First-principles data

Nb at the Ir position (Nb(Ir)) in orthorhombic CuNiIrS4 (space group Imma, orthorhombic) (1 in 4) was studied in DFT-HSE06 (remark: doubtful: the cells may be in different spin or electronic states, so their differences needn't come from the stated change), where its D(E) averaged from about 0.4 eV below to about 0.4 eV above EF equals 0.220 states/eV per atom.
hexagonal Nb2RhAl3 (space group P63/mmc, hexagonal) was studied in PET-MAD-S 1.6 (machine-learned potential), where its Hill shear modulus equals 102.8 GPa, its modulus of elasticity (Hill average) equals 255.1 GPa, its C11 equals 287.3 GPa, its C12 equals 74.65 GPa, its C13 equals 112.2 GPa and its C33 equals 311.1 GPa.
a monoclinic Sc2Cr2CSi2(100) slab (space group C2/m, monoclinic) (4.2 Å film) was studied in HSE12s, where its D(E) averaged from about 0.2 eV below to about 0.2 eV above EF equals 0.248 states/eV per atom, its spin polarization around the Fermi energy equals 37.16 % and its highest spin moment of any atom equals 3.082 Bohr magnetons.
a monoclinic Rb2H2Te(010) slab (space group C2/c, monoclinic) (8.9 Å film) was studied in DFT-HSE06, where its surface formation energy equals 0.19 J/m^2.
A neutral S-on-Se antisite defect (S(Se)) (site 2 of 2) in trigonal ordered HgS0.75Se0.25 (space group P3m1, trigonal) (48-atom cell, from the pure elements) was studied in PET-OMat-S+D3(BJ) (machine-learned potential), where its defect formation energy equals -0.13 eV.
a cubic Cs2ThCl6(111) slab (space group Fm-3m, cubic) (12.3 Å film) was studied in DFT-HSE06, where its E_vac − E_VBM equals 8.04 eV.
tetragonal CaCu8As4 (space group I4/m, tetragonal) was studied in DFT-HSE06, where its calculated electronic band gap equals 0.00 eV.
a hexagonal ordered K2Mg0.5Cd0.5Sn(11-20) slab (space group P-6m2, hexagonal) (10.4 Å film) was studied in DFT-HSE06, where its calculated electronic band gap equals 0.50 eV.